Calculated properties

Task: estimate the MACE-MPA-0+D3(BJ) (machine-learned potential) result for CaCdZn₂S₄ (calcium cadmium zinc sulfide) [Amm2].
Answer: lowest optical phonon frequency at Γ (imaginary shown as negative) 41.10 cm-1

Task: estimate the HSE06 hybrid DFT result for B₄AlSb₃As₂ [Imm2] (uniaxial strain ε = +0.75% along [001]).
Answer: calculated electronic band gap 0.00 eV

Q: What does OFR2 give for Nb₄CSb₂P [P-3m1]?
A: The DOS near E_F (about ±0.2 eV) is 0.539 states/eV per atom.

Task: estimate the GGA-PBEsol result for ordered SrSe₀.₅Te₀.₅ [P4/mmm].
Answer: E − E(R-3m) 25.58 meV per atom

Q: What does WC give for ZnInGaSe₂STe [P1]?
A: The E_form is -0.54 eV atom⁻¹.

Task: estimate the r2SCAN meta-GGA result for ordered CaIn₀.₅Ga₀.₅As [P4mm] (P = 3 GPa) (remark: without LO-TO splitting).
Answer: highest optical phonon frequency at Γ 265 cm-1

Q: What does r2SCAN meta-GGA give for CdGa₄Bi₄Te (cadmium gallium bismuth telluride) [R3m]?
A: The E_form is -0.11 eV atom⁻¹.

Task: estimate the HSE06 hybrid DFT result for RbNaZnS₂ (rubidium sodium zinc sulfide) [C2/c].
Answer: lowest optical phonon frequency at Γ (imaginary shown as negative) 42.84 cm-1